Tl2TeO4 (I4/mmm) by LDA → average volume per atom 15.2 Å^3/atom